{"compound": "a-SiO2 slab with 4.1 surface OH per nm²", "system": "MoO2Cl2 adsorbed on a full inhibitor layer of 1,2,4-triazole (bound by triazole + OH* → C2H2N3* + H2O; 3.4 per nm²), surface cell area 1.45 nm²", "method": "ωB97M-V//r2SCAN+rVV10", "remark": "not checked against measurements; one patch of a glass that a learned potential made; the slab has a lower form", "non-dissociative adsorption energy (negative if bound) [eV]": -1.06}